Calculated properties

Task: estimate the rev-vdW-DF2 result for Cr₂OTeCl₂ in Pmm2 (on the lattice of Cr2OTeBr2).
Answer: mean distance to the nearest neighbour 2.259 Å and mean distance from the Cl site to its 2 nearest neighbours 2.361 Å

Q: What does DFT-r2SCAN give for TiTaO₄ in P4̄2₁m (-2.25% biaxial strain in the (001) plane, other dimensions held)?
A: The mean distance to the nearest neighbour is 1.944 Å, the shortest distance from Ti to its first shell of neighbours is 1.931 Å and the longest distance from Ti to its first shell of neighbours is 2.078 Å.

Q: What does DFT-r2SCAN give for MgZnO₂ in Cm (+2% biaxial strain in the (100) plane, other dimensions held)?
A: The mean distance to the nearest neighbour is 1.994 Å, the shortest distance from Zn to its first shell of neighbours is 1.990 Å and the longest distance from Zn to its first shell of neighbours is 2.015 Å.

Q: What does DFT-PBEsol give for BaPbTi₂O₆ in P4/mmm (on the lattice of BaPbHf2O6)?
A: The mean distance to the nearest neighbour is 2.224 Å and the mean distance from the Ti site to its 6 nearest neighbours is 2.063 Å.

Task: estimate the DFT-PBEsol result for a sheet of MgCdCl4 (+0.75% biaxial strain in its plane).
Answer: mean distance to the nearest neighbour 2.541 Å, height between the outermost atoms 2.899 Å, shortest distance from Cl to its first shell of neighbours 2.490 Å and longest distance from Cl to its first shell of neighbours 2.652 Å

Q: What does DFT-PBE give for NiPt₃Pd₂Au₂ in Fmm2 (+2.25% biaxial strain in the (010) plane, other dimensions held)?
A: The mean distance to the nearest neighbour is 2.787 Å, the shortest distance from Ni to its first shell of neighbours is 2.733 Å and the longest distance from Ni to its first shell of neighbours is 2.950 Å.

Q: What does DFT-PBE give for lacunar spinel V₄AlS₈ in F4̄3m (+2.25% shear strain between [001] and [110])?
A: The mean distance to the nearest neighbour is 2.291 Å, the shortest distance from S to its first shell of neighbours is 2.268 Å and the longest distance from S to its first shell of neighbours is 2.553 Å.

Task: estimate the rev-vdW-DF2 result for PtPdSTe in R3m (on the lattice of PtNiSTe).
Answer: mean distance to the nearest neighbour 2.470 Å and mean distance from the Pd site to its 7 nearest neighbours 2.662 Å

Task: estimate the DFT-r2SCAN result for ZrNbIr₂ in Pm (on the lattice of ZrNbNi2).
Answer: mean distance to the nearest neighbour 2.545 Å and mean distance from the Ir site to its 9 nearest neighbours 2.666 Å

Task: estimate the DFT-PBEsol result for an atomically thin sheet of SnO₂ (tin dioxide) (+2% uniaxial strain in its plane, at right angles to a shortest lattice vector).
Answer: mean distance to the nearest neighbour 2.093 Å, height between the outermost atoms 1.986 Å, shortest distance from Sn to its first shell of neighbours 2.093 Å, longest distance from Sn to its first shell of neighbours 2.122 Å and transverse strain in the plane -0.530 %

Q: What does DFT-r2SCAN give for PdPtGeSi in Pm (-3.6% uniaxial strain along [001], other dimensions held)?
A: The mean distance to the nearest neighbour is 2.425 Å, the shortest distance from Ge to its first shell of neighbours is 2.449 Å and the longest distance from Ge to its first shell of neighbours is 2.877 Å.

Q: What does DFT-PBEsol give for cubic Laves phase YIr₂ (-1.5% biaxial strain in the (001) plane, other dimensions held)?
A: The mean distance to the nearest neighbour is 2.761 Å, the shortest distance from Y to its first shell of neighbours is 3.064 Å and the longest distance from Y to its first shell of neighbours is 3.212 Å.

Q: What does DFT-PBEsol give for rhombohedral AlLaO₃ (on the lattice of AlInO3)?
A: The mean distance to the nearest neighbour is 1.996 Å and the mean distance from the La site to its 6 nearest neighbours is 2.575 Å.

Task: estimate the DFT-PBEsol result for RuNiGeSi in Pm (on the lattice of CoNiGeSi).
Answer: mean distance to the nearest neighbour 2.289 Å and mean distance from the Ru site to its first shell of neighbours 2.480 Å

Q: What does DFT-PBE give for Y₃LuO₆ in R3 (on the lattice of Y3ScO6)?
A: The mean distance to the nearest neighbour is 2.191 Å and the mean distance from the Lu site to its 6 nearest neighbours is 2.235 Å.

Task: estimate the DFT-PBEsol result for Mg₂AgCd in Fm3̄m (+2% uniaxial strain along [111], other dimensions held).
Answer: mean distance to the nearest neighbour 2.909 Å, shortest distance from Cd to its first shell of neighbours 2.912 Å and longest distance from Cd to its first shell of neighbours 2.955 Å

Task: estimate the DFT-PBE result for LiCaMg₂ in P4/mmm (+3.6% biaxial strain in the (001) plane, other dimensions held).
Answer: mean distance to the nearest neighbour 3.212 Å, shortest distance from Ca to its first shell of neighbours 3.526 Å and longest distance from Ca to its first shell of neighbours 3.954 Å

Q: What does DFT-PBEsol give for ReCoNiAl in P4mm (on the lattice of FeCoNiAl)?
A: The mean distance to the nearest neighbour is 2.412 Å and the mean distance from the Re site to its 14 nearest neighbours is 2.644 Å.

Q: What does rev-vdW-DF2 give for h-boron nitride (+3.6% shear strain between [1-100] and [11-20])?
A: The mean distance to the nearest neighbour is 1.437 Å, the shortest distance from B to its first shell of neighbours is 1.437 Å and the longest distance from B to its first shell of neighbours is 1.464 Å.

Task: estimate the DFT-PBE result for YAlO₃ (yttrium orthoaluminate) in R32 (on the lattice of ScAlO3).
Answer: mean distance to the nearest neighbour 1.940 Å and mean distance from the Y site to its 6 nearest neighbours 2.192 Å

Q: What does rev-vdW-DF2 give for WMoAs2I2 in P-6m2 (on the lattice of WMoP2I2)?
A: The mean distance to the nearest neighbour is 2.659 Å and the mean distance from the As site to its 3 nearest neighbours is 2.532 Å.

Q: What does DFT (LDA) give for B31 nickel monosilicide (+2.25% shear strain between [010] and [100])?
A: The mean distance to the nearest neighbour is 2.242 Å, the shortest distance from Si to its first shell of neighbours is 2.242 Å and the longest distance from Si to its first shell of neighbours is 2.668 Å.

Task: estimate the DFT-PBEsol result for Pt₃Ni₃Sn₂ in P4̄m2 (-2.4% uniaxial strain along [110], other dimensions held).
Answer: mean distance to the nearest neighbour 2.652 Å, shortest distance from Ni to its first shell of neighbours 2.652 Å and longest distance from Ni to its first shell of neighbours 2.755 Å

Q: What does DFT (LDA) give for TaSi₄C₅ in R3m (on the lattice of GeSi4C5)?
A: The mean distance to the nearest neighbour is 1.871 Å and the mean distance from the Ta site to its 4 nearest neighbours is 2.022 Å.

Task: estimate the DFT-PBEsol result for ScZnAlO₄ in R3m (-3% biaxial strain in the (0001) plane, other dimensions held).
Answer: mean distance to the nearest neighbour 1.888 Å, shortest distance from Al to its first shell of neighbours 1.800 Å and longest distance from Al to its first shell of neighbours 1.869 Å

Q: What does DFT-PBEsol give for TaNbO₅ in Pmc2₁ (+2.4% biaxial strain in the (010) plane, other dimensions held)?
A: The mean distance to the nearest neighbour is 1.858 Å, the shortest distance from Ta to its first shell of neighbours is 1.813 Å and the longest distance from Ta to its first shell of neighbours is 2.046 Å.

Q: What does DFT (LDA) give for Mg₂Sc₂AlGaO₈ in Pm (+1.6% uniaxial strain along [100], other dimensions held)?
A: The mean distance to the nearest neighbour is 1.935 Å, the shortest distance from Ga to its first shell of neighbours is 1.896 Å and the longest distance from Ga to its first shell of neighbours is 1.941 Å.

Q: What does DFT (LDA) give for MnP-type platinum monogermanide (+2.25% biaxial strain in the (001) plane, other dimensions held)?
A: The mean distance to the nearest neighbour is 2.482 Å, the shortest distance from Pt to its first shell of neighbours is 2.482 Å and the longest distance from Pt to its first shell of neighbours is 2.996 Å.

Task: estimate the DFT-PBEsol result for hexagonal lanthanum bromide (+2.4% biaxial strain in the (0001) plane, other dimensions held).
Answer: mean distance to the nearest neighbour 3.072 Å, shortest distance from Br to its first shell of neighbours 3.072 Å and longest distance from Br to its first shell of neighbours 3.206 Å

Q: What does DFT-PBE give for InGa₂AlSb₄ in Cm (+1.5% uniaxial strain along [100], other dimensions held)?
A: The mean distance to the nearest neighbour is 2.725 Å, the shortest distance from Al to its first shell of neighbours is 2.716 Å and the longest distance from Al to its first shell of neighbours is 2.735 Å.

Q: What does DFT-PBEsol give for SrBaTi₂O₆ in P4/mmm (on the lattice of SrBaHf2O6)?
A: The mean distance to the nearest neighbour is 2.221 Å and the mean distance from the Ti site to its 6 nearest neighbours is 2.067 Å.

Task: estimate the DFT-PBEsol result for HfGe2Si3N8 in Cm (+2.4% uniaxial strain along [001], other dimensions held).
Answer: mean distance to the nearest neighbour 1.877 Å, shortest distance from Hf to its first shell of neighbours 2.070 Å and longest distance from Hf to its first shell of neighbours 2.141 Å